Crystal; Symmetry; Theory; Remark; Energy of mixing from AlP and AlN in the F-43m structure [meV/atom]
Al2PN; P-4m2; HSE06 hybrid DFT; doubtful: it includes the strain energy of another functional's geometry; 312.7